First-principles data

Task: estimate the HSE06 on r²SCAN geometries result for an In atom (neighbours O at 2.03, 2.09, 2.13 and 2.24 Å; nearest metal In at 2.90 Å; 2.02 Å from the defect) at an O vacancy with one H 3.4 Å away (charge 0; as H on metal; the missing O was bonded to 2 In and 1 Ga; the metals nearest to the vacant site are In at 2.0 Å, In at 2.1 Å, In at 3.4 Å, In at 3.5 Å and In at 3.7 Å) in amorphous indium-gallium oxide (3:1 In:Ga) (remark: not checked against measurements; a learned potential made the glass; this method's Ga and In couplings were 30 to 70% too small in two measured radicals; the isotropic part lacks core polarization; this form is never the stable one in HSE06).
Answer: ¹¹⁵In Fermi contact hyperfine coupling 1489 MHz, ¹¹⁵In HFCC (smallest-magnitude principal component) 1419 MHz, intermediate-magnitude principal value of the ¹¹⁵In hyperfine tensor 1424 MHz and largest-magnitude principal value of the ¹¹⁵In hyperfine tensor 1623 MHz

Task: estimate the HSE06 on r²SCAN geometries result for an In atom (neighbours O at 2.09, 2.13 and 2.15 Å; H at 2.02 Å; nearest metal Zn at 2.96 Å; 1.73 Å from the defect) with the most spin in its sphere at an O vacancy with one H 2.7 Å away (charge 0; as H on metal; the missing O was bonded to 3 In; the metals nearest to the vacant site are In at 1.7 Å, Zn at 2.4 Å, In at 2.5 Å, Zn at 2.5 Å and Zn at 3.2 Å) in amorphous indium-zinc oxide (2:1 In:Zn) (remark: not checked against measurements; a learned potential made the glass; the structure isn't a minimum in HSE06; it may ionize in a larger cell; this method's Ga and In couplings were 30 to 70% too small in two measured radicals; the isotropic part lacks core polarization; this form is never the stable one in HSE06).
Answer: ¹¹⁵In Fermi contact hyperfine coupling 3493 MHz, ¹¹⁵In HFCC (smallest-magnitude principal component) 3375 MHz, intermediate-magnitude principal value of the ¹¹⁵In hyperfine tensor 3385 MHz and largest-magnitude principal value of the ¹¹⁵In hyperfine tensor 3719 MHz

Q: What does LAK on r²SCAN geometries give for an In atom (neighbours O at 2.11, 2.16, 2.17, 2.18, 2.29 and 2.30 Å; nearest metal Zn at 3.25 Å; 5.13 Å from the defect) at an O vacancy with one H 2.3 Å away (charge 0; as H on metal; the missing O was bonded to 3 In and 1 Zn; the metals nearest to the vacant site are In at 1.9 Å, In at 2.0 Å, In at 2.7 Å, Zn at 2.7 Å and In at 3.4 Å) in amorphous indium gallium zinc oxide with an atomic ratio of In:Ga:Zn = 5:1:3 (remark: not checked against measurements; a learned potential made the glass; the structure isn't a minimum in HSE06; the isotropic part lacks core polarization; this form is never the stable one in HSE06)?
A: The ¹¹⁵In Fermi contact hyperfine coupling is 62.8 MHz, the ¹¹⁵In HFCC (smallest-magnitude principal component) is 60.0 MHz, the intermediate-magnitude principal value of the ¹¹⁵In hyperfine tensor is 60.3 MHz and the largest-magnitude principal value of the ¹¹⁵In hyperfine tensor is 68.2 MHz.

Task: estimate the DFT-r2SCAN result for an In atom (neighbours O at 2.08, 2.17, 2.19, 2.27 and 2.47 Å; nearest metal Ga at 2.97 Å; 1.94 Å from the defect) at an O vacancy with one H 2.3 Å away (charge 0; as H on metal; the missing O was bonded to 2 In and 1 Ga; the metals nearest to the vacant site are Ga at 1.6 Å, In at 1.9 Å, In at 3.3 Å, In at 3.4 Å and Ga at 3.6 Å) in amorphous indium gallium zinc oxide with an atomic ratio of In:Ga:Zn = 2:3:1 (remark: not checked against measurements; a learned potential made the glass; this method's Ga and In couplings were 30 to 70% too small in two measured radicals; the isotropic part lacks core polarization; this form is never the stable one in HSE06).
Answer: ¹¹⁵In Fermi contact hyperfine coupling 1917 MHz, ¹¹⁵In HFCC (smallest-magnitude principal component) 1844 MHz, intermediate-magnitude principal value of the ¹¹⁵In hyperfine tensor 1849 MHz and largest-magnitude principal value of the ¹¹⁵In hyperfine tensor 2057 MHz

Q: What does HSE06 on r²SCAN geometries give for an In atom (neighbours O at 2.11, 2.15, 2.16, 2.19, 2.27 and 2.35 Å; nearest metal In at 3.14 Å; 4.57 Å from the defect) at an O vacancy holding one H (charge 0; as H on metal; the missing O was bonded to 2 In and 2 Zn; nearest metals Zn at 1.8 Å, Zn at 2.0 Å, Ga at 3.3 Å, In at 3.3 Å and In at 3.4 Å) in amorphous InGaZnO4 of low density (5.24 g/cm³) (remark: not checked against measurements; a learned potential made the glass; it may ionize in a larger cell; this method's Ga and In couplings were 30 to 70% too small in two measured radicals; the isotropic part lacks core polarization; this form is never the stable one in HSE06)?
A: The ¹¹⁵In Fermi contact hyperfine coupling is 125 MHz, the ¹¹⁵In HFCC (smallest-magnitude principal component) is 123 MHz, the intermediate-magnitude principal value of the ¹¹⁵In hyperfine tensor is 124 MHz and the largest-magnitude principal value of the ¹¹⁵In hyperfine tensor is 128 MHz.

Task: estimate the LAK on r²SCAN geometries result for an In atom (neighbours O at 2.01, 2.03 and 2.14 Å; nearest metal Zn at 2.88 Å; 2.89 Å from the defect) with the most spin in its sphere at an O vacancy holding one H (charge 0; as H on metal; the missing O was bonded to 1 In and 2 Zn; nearest metals Zn at 1.6 Å, In at 2.1 Å, Zn at 2.3 Å, In at 2.9 Å and Zn at 3.4 Å) in amorphous indium-zinc oxide (1:1 In:Zn) (remark: not checked against measurements; a learned potential made the glass; the isotropic part lacks core polarization; this form is never the stable one in HSE06).
Answer: ¹¹⁵In Fermi contact hyperfine coupling 2841 MHz, ¹¹⁵In HFCC (smallest-magnitude principal component) 2740 MHz, intermediate-magnitude principal value of the ¹¹⁵In hyperfine tensor 2742 MHz and largest-magnitude principal value of the ¹¹⁵In hyperfine tensor 3042 MHz

Task: estimate the LAK on r²SCAN geometries result for an In atom (neighbours O at 2.05, 2.05 and 2.14 Å; nearest metal Zn at 3.34 Å; 1.96 Å from the defect) with the most spin in its sphere at an O vacancy with one H 2.7 Å away (charge 0; as H on metal; the missing O was bonded to 2 In and 2 Zn; the metals nearest to the vacant site are In at 2.0 Å, Zn at 2.0 Å, In at 2.2 Å, Zn at 2.7 Å and Ga at 3.6 Å) in amorphous indium gallium zinc oxide with an atomic ratio of In:Ga:Zn = 5:1:6 (remark: not checked against measurements; a learned potential made the glass; the isotropic part lacks core polarization; this form is never the stable one in HSE06).
Answer: ¹¹⁵In Fermi contact hyperfine coupling 4913 MHz, ¹¹⁵In HFCC (smallest-magnitude principal component) 4791 MHz, intermediate-magnitude principal value of the ¹¹⁵In hyperfine tensor 4793 MHz and largest-magnitude principal value of the ¹¹⁵In hyperfine tensor 5157 MHz

Q: What does DFT-r2SCAN give for an In atom (neighbours O at 2.14, 2.16, 2.20, 2.21, 2.26 and 2.27 Å; nearest metal In at 3.04 Å; 3.78 Å from the defect) at an O vacancy holding one H (charge 0; as H on metal; the missing O was bonded to 3 In; nearest metals In at 2.0 Å, In at 2.1 Å, In at 2.1 Å, Ga at 3.5 Å and In at 3.8 Å) in amorphous In-Ga-Zn oxide (In:Ga:Zn = 3:1:1) (remark: not checked against measurements; a learned potential made the glass; it may ionize in a larger cell; this method's Ga and In couplings were 30 to 70% too small in two measured radicals; the isotropic part lacks core polarization; this form is never the stable one in HSE06)?
A: The ¹¹⁵In Fermi contact hyperfine coupling is 124 MHz, the ¹¹⁵In HFCC (smallest-magnitude principal component) is 123 MHz, the intermediate-magnitude principal value of the ¹¹⁵In hyperfine tensor is 123 MHz and the largest-magnitude principal value of the ¹¹⁵In hyperfine tensor is 128 MHz.

Q: What does DFT-r2SCAN give for an In atom (neighbours O at 2.08, 2.12, 2.13, 2.16 and 2.19 Å; nearest metal In at 3.07 Å; 2.2 Å from the defect) at an O vacancy (charge +1; the missing O was bonded to 2 In and 1 Ga; nearest metals In at 1.8 Å, In at 2.2 Å, Ga at 2.8 Å, In at 3.2 Å and In at 3.5 Å) in amorphous indium gallium zinc oxide with an atomic ratio of In:Ga:Zn = 10:1:1 (remark: not checked against measurements; a learned potential made the glass; it may ionize in a larger cell; this method's Ga and In couplings were 30 to 70% too small in two measured radicals; the isotropic part lacks core polarization; this form is never the stable one in HSE06)?
A: The ¹¹⁵In Fermi contact hyperfine coupling is 123 MHz, the ¹¹⁵In HFCC (smallest-magnitude principal component) is 111 MHz, the intermediate-magnitude principal value of the ¹¹⁵In hyperfine tensor is 114 MHz and the largest-magnitude principal value of the ¹¹⁵In hyperfine tensor is 146 MHz.

Task: estimate the DFT-r2SCAN result for the metal with the most spin at an O vacancy holding one H (charge 0; with one electron trapped on metals) in amorphous indium-zinc oxide (1:2 In:Zn) (remark: not checked against measurements; a learned potential made the glass; this method's Ga and In couplings were 30 to 70% too small in two measured radicals; the isotropic part lacks core polarization; such forms are almost never the stable ones; some sites may ionize in a larger cell).
Answer: mean ¹¹⁵In Fermi-contact coupling over 6 sites that are In 2550 MHz, ¹¹⁵In contact hyperfine constant (min over sites where that atom is In, N = 6) 1425 MHz, maximum isotropic ¹¹⁵In hyperfine coupling constant among 6 sites where that atom is In 5342 MHz and scatter (1σ) of the isotropic ¹¹⁵In hyperfine coupling over 6 sites where that is In 1439 MHz

Q: What does LAK on r²SCAN geometries give for an In atom (neighbours O at 2.08, 2.20, 2.23 and 2.31 Å; nearest metal Ga at 2.91 Å; 1.47 Å from the defect) with the most spin in its sphere at an O vacancy with one H 3.8 Å away (charge 0; as H on metal; the missing O was bonded to 1 In and 2 Ga; the metals nearest to the vacant site are In at 1.5 Å, Ga at 1.8 Å, Zn at 2.3 Å, Ga at 2.8 Å and Zn at 3.7 Å) in amorphous indium gallium zinc oxide with an atomic ratio of In:Ga:Zn = 1:2:1 (remark: not checked against measurements; a learned potential made the glass; the isotropic part lacks core polarization; this form is never the stable one in HSE06)?
A: The ¹¹⁵In Fermi contact hyperfine coupling is 3018 MHz, the ¹¹⁵In HFCC (smallest-magnitude principal component) is 2929 MHz, the intermediate-magnitude principal value of the ¹¹⁵In hyperfine tensor is 2939 MHz and the largest-magnitude principal value of the ¹¹⁵In hyperfine tensor is 3185 MHz.